First-principles data

Crystal	Space group	Case	Method	Result
Ni6Fe	R-3, no. 148	-	GAM	density of states within about 0.2 eV of the Fermi energy 1.239 states/eV per atom; spin polarization P close to the Fermi level -76.08 %; largest local spin magnetic moment μ_spin 3.023 μB
AuCrTe2	R-3m	(11-20) surface, 3.9 Å film	GGA-PBEsol	surface energy σ 0.42 J/m^2
InSc2Se	R-3m, no. 166	germanium replacing indium, 1 in 7	LDA	density of states within about 0.4 eV of the Fermi energy 0.483 states/eV per atom
UPO4Cl(001)	Cmcm, no. 63	3.5 Å film	GGA-PBEsol	nearest-neighbor distance averaged over all atoms 1.839 Å; height difference between the highest and lowest nuclei in the film 2.358 Å; smallest interatomic separation 1.561 Å